First-principles data

tetragonal NH4CsCl2 (space group I4_1/amd)
functional: r2SCAN
electron density of states mass: 0.45 m_e
effective density of conduction states at 300 K: 7.6e+18 per cm³
distance to the next conduction band: 1.31 eV
hole mass: 2.1 m_e
hole density of states mass: 10 m_e
effective density of valence states at 300 K: 8.2e+20 per cm³

triclinic C15H16O4S (space group P-1)
functional: r2SCAN+rVV10
electron density of states mass: 9.5 m_e
effective density of conduction states at 300 K: 7.3e+20 per cm³
distance to the next conduction band: 0.04 eV
hole mass: 23 m_e
hole density of states mass: 13 m_e
effective density of valence states at 300 K: 1.2e+21 per cm³

triclinic SeF (space group P1)
functional: r2SCAN+rVV10
electron density of states mass: 1.4 m_e
effective density of conduction states at 300 K: 4.1e+19 per cm³
distance to the next conduction band: 1.09 eV
hole mass: 1.1 m_e
hole density of states mass: 2.9 m_e
effective density of valence states at 300 K: 1.2e+20 per cm³

triclinic RbAg2CeCl8 (space group P-1)
functional: r2SCAN+rVV10
electron density of states mass: 5.8 m_e
effective density of conduction states at 300 K: 3.5e+20 per cm³
distance to the next conduction band of its spin: 0.45 eV
hole mass: 4.1 m_e
hole density of states mass: 8.1 m_e
effective density of valence states at 300 K: 5.8e+20 per cm³

orthorhombic LiCoN (space group Pnma)
functional: r2SCAN
electron density of states mass: 2.0 m_e
effective density of conduction states at 300 K: 6.9e+19 per cm³
distance to the next conduction band of its spin: 0.13 eV
hole mass: 2.0 m_e
hole density of states mass: 5.1 m_e
effective density of valence states at 300 K: 2.9e+20 per cm³

orthorhombic La3ScSe6 (space group Cmc2_1)
functional: r2SCAN+rVV10
electron density of states mass: 3.9 m_e
effective density of conduction states at 300 K: 1.9e+20 per cm³
distance to the next conduction band: 0.03 eV
hole mass: 2.4 m_e
hole density of states mass: 4.6 m_e
effective density of valence states at 300 K: 2.4e+20 per cm³

trigonal Ag2NiTi2S6 (space group P-31m)
functional: r2SCAN
electron density of states mass: 5.0 m_e
effective density of conduction states at 300 K: 2.8e+20 per cm³
distance to the next conduction band of its spin: 0.01 eV
hole mass: 1.8 m_e
hole density of states mass: 4.7 m_e
effective density of valence states at 300 K: 2.6e+20 per cm³

monoclinic K3NdY2Se6 (space group C2/m)
functional: r2SCAN+rVV10
electron density of states mass: 1.4 m_e
effective density of conduction states at 300 K: 4.1e+19 per cm³
distance to the next conduction band: 0.36 eV
hole mass: 0.73 m_e
hole density of states mass: 1.4 m_e
effective density of valence states at 300 K: 4.1e+19 per cm³